- AlB2-type HfB$_{2}$ (space group P6/mmm, hexagonal), Br$_{B}$, 1 of 16 replaced: vdW-DF3-opt1 (remark: doubtful: the cell, or its vacuum, may be too small for this result) average DOS within approximately ±0.4 eV of the Fermi level 0.200 states/eV per atom
- mullite-type Al$_{4}$Bi$_{2}$O$_{9}$, Co$_{Al}$ (6-fold site), 1 of 8 replaced: DFT-HSE06 cell parameter a 7.729 Å, unit-cell parameter b 8.098 Å, c-axis lattice parameter 5.701 Å, average of the 6 shortest interatomic distances from the doping site 1.917 Å, ΔV/V (per-atom volumes) -0.345 %
- Fe$_{8}$Nb$_{3}$Zr (space group R3m, rhombohedral), Ti$_{Zr}$, 1 of 4 replaced: DFT-r2SCAN (remark: doubtful) cell parameter a 4.900 Å, c-axis lattice parameter 24.03 Å, average of the 16 shortest interatomic distances from the doping site 2.889 Å, ΔV/V (per-atom volumes) -0.747 %
- TiSnO$_{3}$, Va$_{Ti}^{×}$ in a sheet, simulation box of 30 atoms: DFT-PBEsol net μ$_{spin}$ per cell 0.000 Bohr magnetons, maximum local spin moment 0.135 Bohr magnetons
- SrCaTe4 (space group P4/nbm), (100) surface, 6.8 Å film: DFT-HSE06 ionization energy 5.77 eV
- CoTiAs (space group Pnma, orthorhombic), (010) slab, 5.5 Å thick layer: SevenNet-l3i5 (machine-learned potential) E$_{surf}$ 1.74 J m⁻²
- TiSc$_{4}$N$_{4}$ (space group I4/m, tetragonal): DFT-HSE06 (remark: doubtful: it includes the strain energy of another functional's geometry) E$_{f}$ -1.80 eV/atom
- BiMoTi$_{4}$ (space group C2/m, monoclinic), (110) slab, 12.9 Å thick layer: DFT-PBEsol calculated band-gap energy 0.00 eV
- AuPd$_{2}$Ca$_{3}$ (space group Cmmm, orthorhombic): DFT-r2SCAN cell parameter a 4.994 Å, unit-cell parameter b 14.95 Å, c-axis lattice parameter 3.571 Å
- Cu$_{2}$BaO$_{2}$ (space group I4$_{1}$/amd, tetragonal), Hg$_{Cu}$, 1 of 12 replaced: DFT-HSE06 cell parameter a 5.802 Å, c-axis lattice parameter 10.14 Å, average of the 2 shortest interatomic distances from the doping site 2.402 Å, ΔV/V (per-atom volumes) 2.599 %
- ZrNb3CN3 (space group P3m1): PET-OMat-S (machine-learned potential) second-order elastic constant C$_{44}$ 117.8 GPa, ν$_{VRH}$ 0.282, polycrystalline P-wave velocity 7.822 km/s, v$_{t}$ (polycrystal) 4.313 km/s, Θ$_{D}$ (elastic) 637.8 K
- SnFeLaSrO$_{6}$ (space group Pc, monoclinic), Mn$_{Fe}$, 1 of 4 replaced: DFT-HSE06 (remark: not the ground state) calculated energy of the lowest unoccupied state relative to the highest occupied state 2.421 eV, net μ$_{spin}$ per cell 19 Bohr magnetons, maximum local spin moment 4.172 Bohr magnetons